r2SCAN+rVV10 predicts that Bi3SbS6 (space group Pmc21) has an E_form of -0.42 eV atom⁻¹.

r²SCAN gives Sr₁₀La₂Cu₃O₆N₆ (space group Immm) a bulk modulus K of 90 GPa.